Simulation summary

When gaseous CrO2 (name: chromium dioxide) is calculated with B2GP-PLYP-D3(BJ)//ωB97X-D3(BJ) (remark: this method's mean absolute error is over its lab check's limit; the double hybrid and the other functionals disagree; spin-contaminated), the adiabatic ionization energy is 8.68 eV.
We ran r2SCAN-D4//ωB97X-D3(BJ) on gaseous CoOI2 (name: diiodooxocobalt) (remark: not checked against measurements; a ground state's spin is unsure; an electronic state is unsure) and found that its adiabatic ionization energy (the cation is rearranged) is 8.84 eV and its adiabatic electron affinity is 4.46 eV.
When gaseous CoO2 (name: cobalt dioxide) is calculated with CCSD(T)//ωB97X-D3(BJ) (remark: not checked against measurements; a ground state's spin is unsure; lacks the spin-orbit correction), the adiabatic ionization energy (the cation is rearranged) is 9.46 eV.
We ran ωB97M-V//ωB97X-D3(BJ) on gaseous HCO (name: formyl radical) and found that its adiabatic ionization energy is 8.20 eV.
When gaseous AlFI (name: fluoroiodoaluminium) is calculated with B2GP-PLYP-D3(BJ)//ωB97X-D3(BJ), the adiabatic ionization energy is 7.72 eV.
When gaseous CH3CNCH(CH3)2 is calculated with ωB97M-V//ωB97X-D3(BJ) (remark: not checked against measurements), the adiabatic ionization energy is 5.36 eV.
When gaseous ScCl2(C2H4) (name: dichloro(ethylene)scandium) is calculated with ωB97M-V//ωB97X-D3(BJ) (remark: not checked against measurements), the adiabatic ionization energy is 7.13 eV.
We ran ωB97M-V//ωB97X-D3(BJ) on gaseous CCl2I2 (name: dichlorodiiodomethane) (remark: not checked against measurements) and found that its adiabatic ionization energy (the cation is rearranged) is 9.23 eV, its vertical electron affinity is 0.92 eV, its adiabatic electron affinity is 1.80 eV and its anion vertical detachment energy is 2.81 eV.